Simulation summary

Compound; Theory; Internal N-Si bond length of the adsorbate [angstrom]; max. Si-Cl bond length (adsorbate) [angstrom]
SiCl2N(C(CH3)(NCH3))(CH3) adsorbed on Sc/Si-terminated ScSi(010) (axes c < a < b); rev-vdW-DF2; 1.95; 2.32